Simulation summary

r²SCAN predicts that intermetallic FePt4 [I4/m] has a density of states within about 0.2 eV of the Fermi level of 0.999 states/eV per atom, a spin polarisation near the Fermi level of -42.59 % and a largest spin moment on one atom of 3.468 μB.

mBEEF gives SnSi6C [P3m1] a density of states within about 0.2 eV of the Fermi level of 0.119 states/eV per atom.

BLYP predicts that Ga2BAlN3Sb [Pm] (lattice parameters set to Ga2BAlN3As values) has a density of states within about 0.2 eV of the Fermi level of 0.072 states/eV per atom.

N12 gives intermetallic Rh2PtAl [P4/mmm] a density of states within about 0.2 eV of the Fermi level of 0.782 states/eV per atom and a mean Fermi velocity of 4.347 10⁵ m/s.

AM05 predicts that intermetallic Mg3Cu2Ag3 [P-62m] has a density of states within about 0.2 eV of the Fermi level of 0.324 states/eV per atom.

LDA gives the hafnium iridium boride HfIr2B2 [I4/mmm] (lattice parameters set to HfCo2B2 values) a density of states within about 0.2 eV of the Fermi level of 0.376 states/eV per atom.

r²SCAN predicts that intermetallic Hf2VAu [P4/mmm] (remark: doubtful: the average over energy may be far from the value at the Fermi level itself, and can even change the other way) has a density of states within about 0.2 eV of the Fermi level of 1.020 states/eV per atom.

r2SCAN+D3(BJ) gives Hf2TiSe4Te2 [C2/m] a density of states within about 0.2 eV of the Fermi level of 0.226 states/eV per atom.

r²SCAN gives intermetallic VCuAl [P4/nmm] a density of states within about 0.2 eV of the Fermi level of 0.461 states/eV per atom, a Drude plasma energy (mean over directions) of 4.626 eV, a Drude plasma energy (in the basal plane) of 5.476 eV, a Drude plasma energy (along c) of 2.057 eV, a resistivity times mean free path, ρλ (mean over directions) of 11.55 10⁻¹⁶ Ω m² and a resistivity times mean free path, ρλ (in the basal plane) of 8.237 10⁻¹⁶ Ω m².

r²SCAN predicts that Mg2EuAs2 [P-3m1] (-0.5% biaxial strain in the (0001) plane) has a density of states within about 0.2 eV of the Fermi level of 0.778 states/eV per atom, a spin polarisation near the Fermi level of 99.91 %, a largest spin moment on one atom of 6.911 μB, an energy relative to the unstrained cell of 0.493 meV/atom and a mean in-plane stress, positive in tension of -0.644 GPa.

BEEF-vdW gives the niobium molybdenum silicide NbMo4Si [Amm2] (uniaxially strained by -1% along [001]) a density of states within about 0.2 eV of the Fermi level of 0.853 states/eV per atom, an energy relative to the unstrained cell of 1.124 meV/atom and a uniaxial stress, positive in tension of -2.125 GPa.

r2SCAN+D3(BJ) gives OsOI2 [Immm] a density of states within about 0.2 eV of the Fermi level of 0.360 states/eV per atom and a mean Fermi velocity of 5.946 10⁵ m/s.